## Cl on O's site in amorphous InGaZnO4 of low density (5.24 g/cm³), at an O site originally bonded to Zn at 1.99 Å, Zn at 2.00 Å, In at 2.05 Å, In at 2.16 Å
DD-PBE0 results
remark: a learned potential made the glass; not checked against measurements; one site in one model; includes a lasting rearrangement of the glass
reaction energy for filling the oxygen vacancy with ½Cl2 (charge state 0 → +1, Fermi level at the CBM, negative if favorable): -1.49 eV
reaction energy for filling the oxygen vacancy with ½Cl2 (charge state +2 → +1, Fermi level at the CBM, negative if favorable): -3.05 eV

## amorphous indium gallium oxide (1:2 In:Ga) with one O replaced by F, O site originally coordinated by Ga (1.82 Å) and two In (2.10 and 2.21 Å)
HSE06 results
remark: a learned potential made the glass; not checked against measurements; one site in one model
reaction energy for filling the oxygen vacancy with ½F2 (charge state 0 → +1, Fermi level at the CBM, negative if favorable): -4.24 eV
reaction energy for filling the oxygen vacancy with ½F2 (charge state +2 → +1, Fermi level at the CBM, negative if favorable): -4.88 eV